Computed values

With scalar-relativistic PBE0, we obtain for a neutral Sr atom interacting with a neutral Lu atom in vacuum (lowest electronic state found, relative to the separate atoms) (remark: not checked against measurements) a two-body interaction energy at 1.4 Å separation of 44.03 eV, a two-body interaction energy at 1.5 Å separation of 30.50 eV, a two-body interaction energy at 1.6 Å separation of 21.27 eV, a two-body interaction energy at 1.8 Å separation of 10.70 eV, a two-body interaction energy at 2 Å separation of 5.610 eV and a two-body interaction energy at 2.2 Å separation of 3.001 eV.
With scalar-relativistic ωB97M-V, we obtain for a neutral K atom interacting with a neutral Y atom in vacuum (lowest electronic state found, relative to the separate atoms) (remark: not checked against measurements) a two-body interaction energy at 2 Å separation of 4.594 eV, a two-body interaction energy at 2.2 Å separation of 2.448 eV, a two-body interaction energy at 2.4 Å separation of 1.359 eV, a two-body interaction energy at 2.6 Å separation of 0.770 eV, a two-body interaction energy at 2.8 Å separation of 0.432 eV and a two-body interaction energy at 3 Å separation of 0.245 eV.